Calculated properties

NaZnCdGaO4 in I-4 was studied in PBEsol, where its hole effective mass mh* harmonically averaged over directions equals 0.586 mₑ, its Hill-averaged shear modulus GH equals 27.06 GPa, its Young's modulus (Voigt–Reuss–Hill average) equals 74.17 GPa, its max. Γ phonon freq. (computed cell) equals 628.0 cm⁻¹, its energy of mixing ΔE_mix (reference states: NaCd2GaO4 and NaZn2GaO4, both in space group I-42m) equals -6.41 meV/atom and its Poisson's ratio (Voigt–Reuss–Hill average) equals 0.370.

Al4AsP2Sb in No. 156 was studied in r2SCAN, where its hole effective mass mh* harmonically averaged over directions equals 0.292 mₑ.

BiIn4S4Sb3 in No. 1 was studied in r2SCAN+rVV10, where its hole effective mass mh* harmonically averaged over directions equals 0.547 mₑ and its energy of mixing ΔE_mix (reference states: InSbS and InBiS, both in space group C2/m) equals -0.517 meV/atom.

InKO2 in No. 33 was studied in TM (remark: doubtful), where its hole effective mass mh* harmonically averaged over directions equals 1.909 mₑ.

BaO3Sb in No. 12 was studied in HSE06 (remark: doubtful), where its hole effective mass mh* harmonically averaged over directions equals 0.600 mₑ.

Within r2SCAN, NaAlS2 in R-3m is found to have a hole effective mass mh* harmonically averaged over directions of 0.793 mₑ.

Hg3MgS4 in P-43m was studied in LDA (remark: doubtful: the gap is so narrow that the bands may be inverted), where its hole effective mass mh* harmonically averaged over directions equals 0.092 mₑ.

Ca2CdSe2Te4Zn3 in No. 5 was studied in vdW-DF2 (remark: doubtful), where its hole effective mass mh* harmonically averaged over directions equals 1.344 mₑ.

HfO3Ra in No. 221 was studied in r2SCAN (remark: doubtful: two programs disagree under PBEsol), where its hole effective mass mh* harmonically averaged over directions equals 1.378 mₑ.

Ba3Lu2O6 in No. 139 was studied in r2SCAN-L, where its hole effective mass mh* harmonically averaged over directions equals 1.547 mₑ.

O8SnSr6 in No. 225 was studied in r2SCAN, where its hole effective mass mh* harmonically averaged over directions equals 1.327 mₑ.

Bi2GeSb2Te7 in No. 164 was studied in r2SCAN, where its hole effective mass mh* harmonically averaged over directions equals 0.123 mₑ.

Within PBEsol, BaBrSe in No. 71 (remark: doubtful) is found to have a hole effective mass mh* harmonically averaged over directions of 1.910 mₑ.

Within r2SCAN, BGa3P4 in No. 38 is found to have a hole effective mass mh* harmonically averaged over directions of 0.237 mₑ.

Within MVS, BrCl5GeTl2 in No. 107 is found to have a hole effective mass mh* harmonically averaged over directions of 0.868 mₑ.

Be2MgSe4Zn in No. 82 was studied in r2SCAN, where its hole effective mass mh* harmonically averaged over directions equals 0.539 mₑ, its max. Γ phonon freq. (computed cell) equals 503.9 cm⁻¹ and its energy of mixing ΔE_mix (reference states: MgBeSe2 and ZnBeSe2, both in space group I-42d) equals 6.164 meV/atom.

Within TASK, CdHg2Se5Zn2 in No. 119 is found to have a hole effective mass mh* harmonically averaged over directions of 0.236 mₑ.

Within r2SCAN, Ga2MgSe3Te in No. 1 is found to have a hole effective mass mh* harmonically averaged over directions of 0.441 mₑ.

KICl2 in P63/mmc was studied in PBEsol, where its hole effective mass mh* harmonically averaged over directions equals 1.860 mₑ, its C11 equals 10.85 GPa, its C12 equals 6.86 GPa, its C13 equals 9.85 GPa and its C33 equals 24.33 GPa.

Al2GeTe in No. 122 was studied in SCAN, where its hole effective mass mh* harmonically averaged over directions equals 0.218 mₑ.

Within PBEsol+D3(BJ), BaBiNa in No. 216 (remark: doubtful) is found to have a hole effective mass mh* harmonically averaged over directions of 0.857 mₑ.

Na2RbSc3Se6 in No. 8 was studied in PBEsol (remark: doubtful), where its hole effective mass mh* harmonically averaged over directions equals 0.410 mₑ.

BiO8SbV2 in No. 3 was studied in r2SCAN (remark: doubtful), where its hole effective mass mh* harmonically averaged over directions equals 1.353 mₑ.

Ca2TeI2 in R-3m was studied in AK13, where its hole effective mass mh* harmonically averaged over directions equals 0.855 mₑ.

Within PBEsol, C3Ca3Se in No. 65 is found to have a hole effective mass mh* harmonically averaged over directions of 0.862 mₑ, a Hill-averaged shear modulus GH of 25.53 GPa, a Young's modulus (Voigt–Reuss–Hill average) of 67.00 GPa, a Poisson's ratio (Voigt–Reuss–Hill average) of 0.312 and a polycrystalline longitudinal sound velocity of 5.873 km/s.

Within r2SCAN, LiScSTe in Cc (remark: doubtful) is found to have a hole effective mass mh* harmonically averaged over directions of 2.737 mₑ.

GeSSe in No. 9 was studied in LAK (remark: doubtful), where its hole effective mass mh* harmonically averaged over directions equals 1.017 mₑ.

Within mBEEF, AcCuTeO6 in P312 (remark: doubtful) is found to have a hole effective mass mh* harmonically averaged over directions of 5.006 mₑ.

MoN2Zn in No. 194 was studied in LAK, where its hole effective mass mh* harmonically averaged over directions equals 0.781 mₑ.

ClI2Rh in No. 12 was studied in r2SCAN+D3(BJ), where its hole effective mass mh* harmonically averaged over directions equals 1.537 mₑ.

AlIrOsTi in No. 216 was studied in HLE17 (remark: doubtful: the gap is so narrow that the bands may be inverted), where its hole effective mass mh* harmonically averaged over directions equals 0.162 mₑ.

Within PBEsol, LaLuO3 in P3m1 is found to have a hole effective mass mh* harmonically averaged over directions of 1.149 mₑ, a Hill-averaged shear modulus GH of 30.98 GPa, a Young's modulus (Voigt–Reuss–Hill average) of 86.33 GPa, a C11 of 223.8 GPa and a C12 of 153.8 GPa.